First-principles data

## LiLuC2O6 in R-3, In substituting for Lu, 1 in 4
MACE-MPA-0 (machine-learned potential) results
substitution energy E_sub: 5.60 eV

## trigonal TiMo₃S₅Se₃ in P3m1, P_Se (site 3 of 3), sublattice concentration 1/9
vdW-DF-C09 results
remark: doubtful: it includes the strain energy of another functional's geometry
substitution energy E_sub: 1.23 eV

## trigonal HfNb₅C₃N₃ in P3m1, Pb_Hf, sublattice concentration 1/4
HSE06 results
substitution energy E_sub: 8.28 eV

## monoclinic K₂BaBiH in P2/m, Rb_Ba, sublattice concentration 1/6
PET-OMat-S+D3(BJ) (machine-learned potential) results
substitution energy E_sub: 0.88 eV

## InAl3P4 in R3m, Cd substituting for In, 1 in 4
TM results
remark: doubtful: it includes the strain energy of another functional's geometry
substitution energy E_sub: 1.00 eV

## cubic MnRuCoGa in F-43m, Al_Ga, sublattice concentration 1/8
r²SCAN results
substitution energy E_sub: -0.59 eV

## NbAu2 in P6/mmm, Ga substituting for Nb, 1 in 9
N12 results
remark: doubtful
substitution energy E_sub: 0.78 eV

## monoclinic Ta₇NbC₈ in P2/m, Si_C (site 4 of 4), sublattice concentration 1/16
PET-OMAD-S (machine-learned potential) results
substitution energy E_sub: 3.19 eV